Computed values

We ran RPBE ΔSCF on r2SCAN+rVV10 geometries on a surface W atom (bonded to H and 10 W, and to 2 C of the adsorbate; 0.1 Å above the adsorbate-free surface's top heavy atom) beside the adsorbed product of the step Et* → CH2=CH2* + H* (earlier: Et is adsorbed alone) on bare (110)-oriented tungsten surface (0.88 nm⁻² coverage) (remark: its lab check passed, but had no case like this; the product may have lower forms) and found that its W 4f7/2 BE (vs. EF, one-point calibration to experiment) is 31.39 eV and its binding energy offset of the tungsten 4f7/2 photoemission peak from the substrate's own peak is 0.00 eV.